compound; symmetry; case; theory; result
hexagonal Ba1 Pb1; P6_3/mmc, no. 194; -; r²SCAN; "crystallographic density Dx 6.246 g/cm^3; average distance from each atom to its closest neighbor 3.442 Å; length of lattice vector a 5.749 Å; lattice parameter c 6.400 Å; mean bond length between the Pb site and its 8 nearest neighbours 3.564 Å"
triclinic Fe1 Ni2 Pt3; P1, no. 1; Cm order; r²SCAN; "crystallographic density Dx 15.54 g/cm^3; average distance from each atom to its closest neighbor 2.561 Å"
monoclinic Au2 B2 Ni3; C2/m, no. 12; -; r²SCAN; "crystallographic density Dx 12.72 g/cm^3; average distance from each atom to its closest neighbor 2.122 Å; length of lattice vector a 8.625 Å; unit cell dimension b 3.034 Å; lattice parameter c 6.575 Å; β angle of the conventional unit cell 116.2 °"
ZrSn3Te8; Cm; -; r²SCAN+D3(BJ); "crystallographic density Dx 6.284 g/cm^3; average distance from each atom to its closest neighbor 2.930 Å; length of lattice vector a 27.38 Å; unit cell dimension b 4.052 Å; lattice parameter c 7.225 Å; β angle of the conventional unit cell 104.5 °"